When Au incorporated on the Al sublattice in sapphire (aluminium oxide) (most stable geometry for each charge state) is calculated with DFT-HSE06 (remark: the supercell may bias an open shell's anisotropy; not checked against measurements), the formation energy relative to the unstrained crystal at -1.5% hydrostatic volume strain, defect charge 0 is 268 meV, the formation energy relative to the unstrained crystal at +1.5% hydrostatic volume strain, defect charge 0 is -259 meV, the strain-induced shift in formation energy under -2% in-plane biaxial strain on (001), charge state q = 0 is 588 meV, the strain-induced shift in formation energy under +2% in-plane biaxial strain on (001), charge state q = 0 is -574 meV, the ΔE_form (-1% strain, uniaxial stress ∥ [100], q = 0, most stable orientation) is 102 meV and the ΔE_form (+1% strain, uniaxial stress ∥ [100], q = 0, most stable orientation) is -102 meV.
We ran PBEsol ΔSCF on r²SCAN geometries on a defect pair of C incorporated on the O sublattice and F incorporated on the O sublattice in beta-gallia in No. 12 (charge -1, on the O site with 4 Ga at 1.87 to 2.07 Å and the O site with 3 Ga at 1.84 to 1.94 Å, atom: F with 3 Ga at 1.84 to 2.36 Å, part of the defect) (remark: such values missed their lab check, which had only other elements) and found that its ΔE_B(F 1s) relative to F_O (q = +1) is -1.43 eV.
When PdSe (palladium(II) selenide) in No. 84 (cell and coordinates from the r²SCAN meta-GGA) is calculated with DFT-r2SCAN (remark: its Fermi surface is small, so slight doping could change this greatly; it has a gap, or nearly one, in some functional, so may be no metal), the Fermi velocity averaged over the Fermi surface is 2.50 ×10⁵ m/s.
We ran r²SCAN with semicore states on an O atom (bonded to 2 In, 1 Ga and 1 Zn at 1.86 to 2.49 Å) in reduced-density amorphous InGaZnO4 (ρ = 5.53 g cm⁻³) (defect-free quenched configuration #1) (remark: such values missed their lab check; a learned potential made the glass) and found that its ¹⁷O NMR quadrupolar coupling parameter C_Q is 3.67 MHz.